Within B3LYP-D4/C-PCM with no outer waters, [V(H2PO4)(H2O)5]2+ (solvent: water) (octahedral, triplet, ligand bound by 1 phosphoryl O, protonated at phosphoryl O ×2; ligand, in any protonation state: phosphate) is found to have a r(O–H) for the most positive H of 0.973 angstrom, a ZPVE of 430.9 kJ/mol and a coordination number of vanadium of 6.